According to PET-OMat-S (machine-learned potential), In1 Pd2 Sn1 (space group No. 123) has a G_Hill of 18.10 GPa, a Hill-averaged Young's modulus of 51.20 GPa, an elastic modulus C11 of 128.3 GPa, an elastic modulus C12 of 81.12 GPa, an elastic modulus C13 of 91.24 GPa and an elastic modulus C33 of 116.0 GPa.
According to PET-OMat-S (machine-learned potential), Pb4 S1 Se1 Te2 (space group No. 69) has a G_Hill of 20.16 GPa, a Hill-averaged Young's modulus of 52.32 GPa, a maximum zone-centre phonon frequency ω_max of the modelled cell of 155.5 cm^-1 and a relative energy vs. Pmm2 ordering of -1.118 meV/atom.
At the PET-OMat-S (machine-learned potential) level, Al1 Ga5 P5 Sb1 (space group No. 156) shows a G_Hill of 40.82 GPa, a Hill-averaged Young's modulus of 102.0 GPa, an elastic modulus C11 of 123.1 GPa, an elastic modulus C12 of 44.37 GPa, an elastic modulus C13 of 31.38 GPa and an elastic modulus C33 of 149.2 GPa.
At the MACE-MPA-0 (machine-learned potential) level, Al1 Cu1 Ir1 (space group No. 156) shows a G_Hill of 67.22 GPa, a Hill-averaged Young's modulus of 178.2 GPa, an elastic modulus C11 of 255.4 GPa, an elastic modulus C12 of 114.7 GPa, an elastic modulus C13 of 120.4 GPa and an elastic modulus C33 of 313.9 GPa.
According to LDA, rock-salt ScN (space group No. 225) has a G_Hill of 171.5 GPa, a Hill-averaged Young's modulus of 408.1 GPa, an elastic modulus C11 of 442.5 GPa, an elastic modulus C12 of 107.8 GPa, an elastic modulus C44 of 174.3 GPa and a ν_H of 0.190.
According to Stillinger-Weber (force field), Hg5 S2 Se2 Te1 (space group No. 160) has a G_Hill of 18.19 GPa, a Hill-averaged Young's modulus of 49.05 GPa, an elastic modulus C11 of 76.85 GPa, an elastic modulus C12 of 42.38 GPa, an elastic modulus C13 of 39.93 GPa and an elastic modulus C33 of 86.74 GPa.
At the SevenNet-0 (machine-learned potential) level, Mg2 P4 Si1 Sn1 (space group No. 82) shows a G_Hill of 25.30 GPa, a Hill-averaged Young's modulus of 67.12 GPa, an elastic modulus C11 of 93.77 GPa, an elastic modulus C12 of 54.37 GPa, an elastic modulus C13 of 51.10 GPa and an elastic modulus C33 of 81.71 GPa.
According to MACE-MPA-0 (machine-learned potential), Ni6 Sb1 Se2 (space group No. 107) has a G_Hill of 41.28 GPa, a Hill-averaged Young's modulus of 111.0 GPa, an elastic modulus C11 of 179.9 GPa, an elastic modulus C12 of 82.14 GPa, an elastic modulus C13 of 94.87 GPa and an elastic modulus C33 of 173.0 GPa.